DFT results

Task: estimate the DFT (LDA) result for ZrY2MgN4 (I-42m).
Answer: atomic volume 15.7 Å³ per atom

Task: estimate the hybrid DFT (HSE06) result for TaCr2Mn (F-43m) (remark: without LO-TO splitting).
Answer: highest-frequency Γ mode without LO–TO splitting 311 1/cm